When Hg<sub>6</sub>STe<sub>5</sub> [P-4m2] is calculated with DFT (r2SCAN), the theoretical band gap is 0.0 eV.